First-principles data

tetragonal Ge2Ru [I4/mcm, #140] | r²SCAN+SOC | near-Fermi-level density of states (DOS, window half-width ≈ 0.4 eV) 0.497 states/eV per atom
orthorhombic In2IrSr [Cmcm, #63] | optB88-vdW (remark: doubtful: it includes the strain energy of another functional's geometry) | formation energy from the elements -0.5 eV/atom
orthorhombic AgAuBa4O6 [Cmcm, #63], at 5 GPa | DFT-r2SCAN | hole eff. mass (directional harmonic avg.) 0.764 m0
infinite-layer CuO2Sr, uniaxially strained by +0.75% along [001] | DFT-HSE06 | near-Fermi-level density of states (DOS, window half-width ≈ 0.2 eV) 0.139 states/eV per atom | elastic strain energy 0.402 meV per atom | axial stress under uniaxial loading (tensile positive) 1.255 GPa
orthorhombic MoRh8Ta [Cmmm, #65] | DFT-HSE06 | calculated energy gap 0.0 eV
SrAg3Al2 [P6/mmm] | DFT-PBEsol (remark: without LO-TO splitting) | highest phonon wavenumber at q = 0 (without LO–TO splitting) 278 1/cm
RuCo2NiRh2Al6 [Pmm2] | vdW-DF-C09 | near-Fermi-level density of states (DOS, window half-width ≈ 0.4 eV) 0.358 states/eV per atom
orthorhombic Ag3Ta5 [Cmm2, #35] | PET-MAD-S 1.6 (machine-learned potential) (remark: without LO-TO splitting) | highest phonon wavenumber at q = 0 (without LO–TO splitting) 172 1/cm
Sr2LuFeO6 [Fm-3m], +2% biaxial strain in the (001) plane | DFT-r2SCAN (remark: not the ground state) | ρ_calc 6.382 g/cm3 | mean nearest-neighbour distance 2.082 Å | shortest Lu nearest-neighbour distance 2.126 Å | longest Lu–neighbour distance in the first coordination sphere 2.178 Å | perpendicular strain ε⊥ along the (001) normal -1.034 %
tellurobismuthite (bismuth(III) telluride), uniaxially strained by +1.6% along [0001] | HSE06+D3 | calculated energy gap 0.9 eV; vs measured: unstrained Bi2Te3 (trigonal, R-3m): band gap 0.13 eV
monoclinic ordered ZrPtSi0.25Ge0.75 [Pm, #6] | r²SCAN+SOC | near-Fermi-level density of states (DOS, window half-width ≈ 0.4 eV) 0.252 states/eV per atom
orthorhombic Co6Cu5Nb [Cmmm, #65] | HISS (remark: doubtful: it relaxed to a cell whose proportions differ from the given one's by over 8%) | magnetic moment 0.8 Bohr magnetons per atom